Calculated properties

Within r2SCAN+rVV10, tetragonal BaTiO$_3$(100) covered by WSi$_2$(001) (remark: this method failed a lab check: work of separation) is found to have a work of separation of 1.86 J/m².

Within r2SCAN+rVV10, Pbam Y4C5(100) on Fm-3m Ca(110) is found to have a work of separation of 1.59 J/m², a shortest distance across of 2.49 Å and a contact potential of 0.537 eV.